TiLaSi in P4/nmm; DFT-PBEsol; cell volume per atom 21.7 Å³ per atom
AlIn2ScN4 in R3m, +2% biaxial strain parallel to (0001); DFT (r2SCAN); cell volume per atom 11.6 Å³ per atom
Ge4As7N in R3; DFT-PBEsol; cell volume per atom 19.0 Å³ per atom
BiSbTe2Br2 in Pm; vdW-DF3-opt2; cell volume per atom 34.7 Å³ per atom